Calculated properties

ZrHfSbAs (P3m1) by r²SCAN → V/N 22.0 A^3/atom